Computed values

formula  case  functional  remark  trap energy E_T − E_V for the +2/0 transition, with respect to the GaN valence band [eV]
V_N–H complex near the SiO2/polar GaN interface  5.9 Å deep in GaN, interface 2, N-face (000-1) GaN/SiO2  HISS  one site in one model; the passivant doesn't stay bonded at the defect; the same calculation in HSE06 missed its lab check  2.67